IrNi3GeSi3 in Pm was studied in r2SCAN meta-GGA, where its avg. NN distance at the Ir site (10 neighbors) equals 2.580 Å. Within DFT (PBE), ordered IrGe0.25Si0.75 in Pm is found to have an avg. NN distance at the Ir site (10 neighbors) of 2.688 Å.